triclinic F16O3TeW4 in P1, no. 1 by r2SCAN meta-GGA -> calculated least direct gap 2.24 eV
Sr3AlZrTaO9 in P3m1 by HSE06 hybrid DFT -> calculated least direct gap 5.05 eV, calculated band gap with spin-orbit coupling 4.80 eV